{"formula": "CaPt4Si2", "sg": "P42/mnm", "xc": "DFT-r2SCAN", "theoretical bandgap [eV]": 0.0}